AlOF in amorphous form, ligand transfer F* + SiHCl(CH3)2 → Cl* + SiHF(CH3)2, which hands Cl to a top Al atom (originally bonded to 4 F and 2 O), 1.39 nm² cell by r2SCAN+rVV10 (remark: one site of one small amorphous model; the starting site has a lower form) -> r(Cl–Al) for the newly formed bond, product 2.60 Å